Computed values

orthorhombic Hf2GeN2O3 (Cmc2_1) was studied in r2SCAN+rVV10 (remark: doubtful), where its harmonic mean of the directional hole effective masses equals 2.155 mₑ.

Within DFT-r2SCAN, an ultrathin sheet of Ga8Te3SeS4 is found to have a harmonic mean of the directional hole effective masses of 0.203 mₑ.

monoclinic Cs3K9Zn2Se8 (Cm) was studied in DFT-PBEsol, where its harmonic mean of the directional hole effective masses equals 2.464 mₑ.

Within DFT-PBE, orthorhombic CaPbTi2O5S (Amm2) (remark: doubtful) is found to have a harmonic mean of the directional hole effective masses of 1.037 mₑ.

tetragonal Al5As4Sb (I-4m2) was studied in DFT-PBEsol (remark: doubtful), where its harmonic mean of the directional hole effective masses equals 0.231 mₑ.

An ultrathin sheet of 1T-tin diselenide (P-3m1) (N = 4 layers) was studied in PBE+D3(BJ), where its harmonic mean of the directional hole effective masses equals 1.115 mₑ.

ilmenite-type lithium tantalate was studied in DFT-r2SCAN, where its harmonic mean of the directional hole effective masses equals 1.718 mₑ.

Sn2Pb3Ge3Te2Se6 (Cm) was studied in r2SCAN+rVV10, where its harmonic mean of the directional hole effective masses equals 0.458 mₑ.

Within RPBE, triclinic Hg2Mg3ZnSe6 (P1) (remark: doubtful) is found to have a harmonic mean of the directional hole effective masses of 0.311 mₑ.

Within DFT-PBEsol, orthorhombic Li4C2P3N (Amm2) (remark: doubtful) is found to have a harmonic mean of the directional hole effective masses of 0.137 mₑ.

rhombohedral PbAl2SnO6 (R3) was studied in DFT-PBEsol, where its harmonic mean of the directional hole effective masses equals 1.771 mₑ.

Within DFT-PBE, monoclinic HfZrS4 (Pc) is found to have a harmonic mean of the directional hole effective masses of 0.374 mₑ.

tetragonal KLaTi2O6 (I-42m) was studied in DFT-PBEsol (remark: doubtful), where its harmonic mean of the directional hole effective masses equals 1.156 mₑ.

rhombohedral InGa2AlO6 (R3) was studied in PW91 (remark: doubtful), where its harmonic mean of the directional hole effective masses equals 1.640 mₑ.

Within GLLB-SC, matlockite-type SrFCl (P4/nmm) (remark: doubtful) is found to have a harmonic mean of the directional hole effective masses of 1.896 mₑ.

Within DFT-PBEsol, monoclinic Al4PSbAs2 (Pm) is found to have a harmonic mean of the directional hole effective masses of 0.355 mₑ, a shear modulus (VRH average) of 37.47 GPa, an isotropic Young's modulus in the Voigt–Reuss–Hill (VRH) scheme of 95.31 GPa, a max. Γ phonon freq. (computed cell) of 399.6 1/cm, a ΔH_mix relative to Al4PAs3 (Pmm2) and Al4PSb3 (Pmm2) of 16.37 meV/atom and a Poisson's ratio (Voigt–Reuss–Hill average) of 0.272.